Computed values

With a mean-field microkinetic model on RPBE//rev-vdW-DF2 (worse than guessing on published processes), we obtain for thermal ALD of Ru on Ru(0001) from Ru(trimethylenemethane)(CO)$_{3}$, followed by HCHO (doses: 10 Pa for 2 s then 100 Pa for 10 s, with 5 s purges, tmm: trimethylenemethane) (remark: this model missed its lab check; the model has no sink for the precursor's carbon, so any that stays limits growth; no growth of Ru, with solid C favoured; that may be false, as this functional puts deposition too far uphill) a net GPC (Ru, 100 °C) of 0.00 atoms/nm², a net GPC (Ru, 200 °C) of 0.00 atoms/nm², a net GPC (Ru, 300 °C) of 0.00 atoms/nm² and a net GPC (Ru, 400 °C) of 0.023 atoms/nm².